DFT results

According to r²SCAN, harmonic, Au2LaSi2 in No. 139 (element: Au) has a lowest zone-center optical phonon frequency from r2SCAN (imaginary modes shown as negative) of 56 cm-1, a highest Γ-point phonon frequency without LO-TO splitting (r2SCAN) of 406 cm-1, a DFT (r2SCAN) frequency of the lowest-lying period-doubling lattice mode (imaginary taken as negative) of 49 cm-1, a largest imaginary phonon frequency (r2SCAN, given as negative, 0 if none) of 0 cm-1, a highest lattice vibrational frequency from the r2SCAN meta-GGA of 406 cm-1 and an average phonon frequency (r2SCAN) of 156 cm-1.
At the r²SCAN level, CoSrO2 in No. 69 shows a density of 5.63 g cm⁻³, a formation energy with respect to competing phases of 37 meV/atom and a cohesive energy of 5.11 eV per atom.
At the r²SCAN+rVV10 level, Sn2La2SrAs4 in No. 164 shows an average volume per atom of 28.6 A^3/atom.
Experiment gives MnLiAs (P4/nmm) a density of 4.02 g/cm³ (LiMnP type, measured density). At the r²SCAN+rVV10 level, MnLiAs in No. 129 shows a density of 4.43 g cm⁻³ and a cohesive energy of 3.41 eV per atom.